DFT results

DFT (LDA) gives triclinic Br2 Cl6 I3 Sb1 in P-1, no. 2 (at 3 GPa) a theoretical band gap of 0.74 eV.
PBEsol+U predicts that orthorhombic As1 Bi1 O4 in Pbcn, no. 60 has a theoretical band gap of 2.97 eV.
DFT-HSE06 gives monoclinic Cd1 Cu2 S1 Se3 Si1 in Cm, no. 8 (+1.6% strain along [100], no Poisson relaxation) a theoretical band gap of 1.62 eV.
DFT-HSE06 gives orthorhombic Ba2 Li1 O3 in Immm, no. 71 a theoretical band gap of 0.00 eV.
DFT-HSE06 gives tetragonal Ga1 N3 Sc2 in I4/mmm, no. 139 a theoretical band gap of 1.50 eV.
DFT-HSE06 predicts that tetragonal Au1 Ir2 Ti1 in P4/mmm, no. 123 (lattice fixed to that of TiIr2Cu) has a theoretical band gap of 0.00 eV.
DD-r²SCANH predicts that tetragonal Ag1 Br2 Cs1 in P4/nmm, no. 129 has a theoretical band gap of 4.56 eV.
HSE03 predicts that tetragonal Au1 Ge1 In2 Sr1 in I4mm, no. 107 (+1% strain along [110], no Poisson relaxation) has a theoretical band gap of 0.00 eV.
PBEsol+DMFT predicts that NiGe3Se2Te2 in Cm (on the lattice of SnGe3Se2Te2) has a theoretical band gap of 0.00 eV.
MVS predicts that tetragonal Al3 N2 Sb1 in I-4m2, no. 119 has a theoretical band gap of 0.00 eV.
DFT-r2SCAN predicts that tetragonal Cu1 Li1 Na1 P1 S4 in I-4, no. 82 (+1.6% biaxial (001) strain at constant perpendicular cell length) has a theoretical band gap of 2.27 eV.
DD-r²SCANH gives monoclinic Cu1 O2 Y1 in C2/m, no. 12 a theoretical band gap of 4.55 eV. In the lab, Cu1 O2 Y1 (phase not stated) shows an optical gap of 3.5 eV.